We ran DFT (PBE) on a (11$\bar{2}$0)-oriented surface of Al$_{2}$NP (P3m1) (3.5 Å thick layer) and found that its average nearest-neighbor distance ⟨d$_{NN}$⟩ is 1.922 Å, its slab thickness d between the centres of the outermost atoms is 2.786 Å and its shortest nearest-neighbor distance is 1.790 Å.

We ran PBE+D3(BJ) on a sheet of Bi2Te3 (R-3m) (1 layer) and found that its average nearest-neighbor distance ⟨d$_{NN}$⟩ is 3.092 Å, its out-of-plane distance between the outermost atoms is 7.579 Å and its cell parameter a is 4.344 Å.

When the (010) surface of BaNCSCl (P21/m) (9.1 Å film) is calculated with DFT (PBEsol), the average nearest-neighbor distance ⟨d$_{NN}$⟩ is 1.951 Å, the slab thickness d between the centres of the outermost atoms is 7.579 Å and the shortest nearest-neighbor distance is 1.184 Å.

When a (111)-oriented surface of Cs$_{2}$SeBr$_{6}$ (cesium hexabromoselenate(IV)) (Fm$\bar{3}$m) (12.3 Å thick layer) is calculated with r2SCAN meta-GGA, the average nearest-neighbor distance ⟨d$_{NN}$⟩ is 2.858 Å, the slab thickness d between the centres of the outermost atoms is 9.294 Å and the shortest nearest-neighbor distance is 2.583 Å.

We ran r2SCAN meta-GGA on a (001)-oriented surface of rock salt lead monoselenide (6.2 Å thick layer) and found that its average nearest-neighbor distance ⟨d$_{NN}$⟩ is 2.796 Å, its slab thickness d between the centres of the outermost atoms is 2.825 Å and its shortest nearest-neighbor distance is 2.796 Å.

We ran DFT (PBEsol) on the (100) surface of MnCoB2 (Pmn21) (7.5 Å film) and found that its average nearest-neighbor distance ⟨d$_{NN}$⟩ is 1.929 Å, its slab thickness d between the centres of the outermost atoms is 6.084 Å and its shortest nearest-neighbor distance is 1.777 Å.

When the (100) surface of NiCu6 (C2/m) (8.4 Å film) is calculated with DFT (PBE), the average nearest-neighbor distance ⟨d$_{NN}$⟩ is 2.493 Å, the slab thickness d between the centres of the outermost atoms is 7.568 Å and the shortest nearest-neighbor distance is 2.460 Å.

We ran DFT (PBEsol) on the (11-20) surface of Mg2ZnS3 (P-3m1) (7.3 Å film) and found that its average nearest-neighbor distance ⟨d$_{NN}$⟩ is 2.369 Å, its slab thickness d between the centres of the outermost atoms is 5.878 Å and its shortest nearest-neighbor distance is 2.271 Å.

When a (0001)-oriented surface of 4H-copper (6.2 Å thick layer) is calculated with DFT (PBEsol), the average nearest-neighbor distance ⟨d$_{NN}$⟩ is 2.498 Å, the slab thickness d between the centres of the outermost atoms is 4.057 Å and the shortest nearest-neighbor distance is 2.498 Å.

When a (11$\bar{2}$0)-oriented surface of Pb$_{2}$CGe (R3m) (6.2 Å thick layer) is calculated with DFT (PBE), the average nearest-neighbor distance ⟨d$_{NN}$⟩ is 2.188 Å, the slab thickness d between the centres of the outermost atoms is 5.414 Å and the shortest nearest-neighbor distance is 1.283 Å.

When a (110)-oriented surface of bcc elemental tantalum (9.3 Å thick layer) is calculated with DFT (PBEsol), the average nearest-neighbor distance ⟨d$_{NN}$⟩ is 2.756 Å, the slab thickness d between the centres of the outermost atoms is 6.747 Å and the shortest nearest-neighbor distance is 2.756 Å.

We ran DFT (PBEsol) on a (010)-oriented surface of In$_{2}$AlP$_{3}$ (Cc) (18.2 Å thick layer) and found that its average nearest-neighbor distance ⟨d$_{NN}$⟩ is 2.414 Å, its slab thickness d between the centres of the outermost atoms is 16.82 Å and its shortest nearest-neighbor distance is 2.327 Å.

When a (11$\bar{2}$0)-oriented surface of IrPd$_{2}$NiSi$_{2}$ (P3m1) (4.0 Å thick layer) is calculated with DFT (PBEsol), the average nearest-neighbor distance ⟨d$_{NN}$⟩ is 2.320 Å, the slab thickness d between the centres of the outermost atoms is 2.733 Å and the shortest nearest-neighbor distance is 2.263 Å.

We ran DFT (PBEsol) on the (010) surface of GaAl3N4 (Cm) (6.3 Å film) and found that its average nearest-neighbor distance ⟨d$_{NN}$⟩ is 1.832 Å, its slab thickness d between the centres of the outermost atoms is 4.781 Å and its shortest nearest-neighbor distance is 1.789 Å.

When a (110)-oriented surface of L10 NiFe (P4/mmm) (3.5 Å thick layer) is calculated with DFT (PBEsol), the average nearest-neighbor distance ⟨d$_{NN}$⟩ is 2.389 Å, the slab thickness d between the centres of the outermost atoms is 1.680 Å and the shortest nearest-neighbor distance is 2.368 Å.

We ran DFT-LDA on a (100)-oriented surface of MgInAl$_{2}$Si$_{2}$ (Pmn2$_{1}$) (6.0 Å thick layer) and found that its average nearest-neighbor distance ⟨d$_{NN}$⟩ is 2.609 Å, its slab thickness d between the centres of the outermost atoms is 4.452 Å and its shortest nearest-neighbor distance is 2.492 Å.

We ran DFT (PBEsol) on a (11$\bar{2}$0)-oriented surface of CuGaOS (P3m1) (3.5 Å thick layer) and found that its average nearest-neighbor distance ⟨d$_{NN}$⟩ is 2.004 Å, its slab thickness d between the centres of the outermost atoms is 2.915 Å and its shortest nearest-neighbor distance is 1.829 Å.

We ran DFT (PBE) on a (11$\bar{2}$0)-oriented surface of ordered CdS$_{0.5}$Se$_{0.5}$ (R$\bar{3}$m) (4.0 Å thick layer) and found that its average nearest-neighbor distance ⟨d$_{NN}$⟩ is 2.531 Å, its slab thickness d between the centres of the outermost atoms is 2.521 Å and its shortest nearest-neighbor distance is 2.504 Å.

We ran DFT (PBEsol) on a (10$\bar{1}$0)-oriented surface of ordered Ta$_{0.5}$Nb$_{0.5}$C (P$\bar{3}$m1) (16.2 Å thick layer) and found that its average nearest-neighbor distance ⟨d$_{NN}$⟩ is 2.213 Å, its slab thickness d between the centres of the outermost atoms is 14.70 Å and its shortest nearest-neighbor distance is 2.133 Å.

When the (001) surface of pyrite-type SnO2 (Pa-3) (10.3 Å film) is calculated with DFT (PBE), the average nearest-neighbor distance ⟨d$_{NN}$⟩ is 2.059 Å, the slab thickness d between the centres of the outermost atoms is 9.554 Å and the shortest nearest-neighbor distance is 1.995 Å.

When a (10$\bar{1}$0)-oriented surface of α-quartz silicon(IV) oxide (P3$_{1}$21) (11.6 Å thick layer) is calculated with DFT (PBE), the average nearest-neighbor distance ⟨d$_{NN}$⟩ is 1.591 Å, the slab thickness d between the centres of the outermost atoms is 10.60 Å and the shortest nearest-neighbor distance is 1.539 Å.

When a (11$\bar{2}$0)-oriented surface of TiTaAlC (P$\bar{3}$m1) (4.6 Å thick layer) is calculated with DFT (PBE), the average nearest-neighbor distance ⟨d$_{NN}$⟩ is 2.245 Å, the slab thickness d between the centres of the outermost atoms is 3.082 Å and the shortest nearest-neighbor distance is 2.019 Å.

When a freestanding sheet of ordered GaTe$_{0.5}$Se$_{0.5}$ (P$\bar{3}$m1) (3 monolayers) is calculated with PBE+D3(BJ), the average nearest-neighbor distance ⟨d$_{NN}$⟩ is 2.517 Å, the out-of-plane distance between the outermost atoms is 21.08 Å and the mean interlayer spacing ⟨d⟩ is 8.024 Å.

We ran DFT (PBEsol) on the (11-20) surface of AuInTe2 (P3m1) (4.5 Å film) and found that its average nearest-neighbor distance ⟨d$_{NN}$⟩ is 2.670 Å, its slab thickness d between the centres of the outermost atoms is 3.362 Å and its shortest nearest-neighbor distance is 2.599 Å.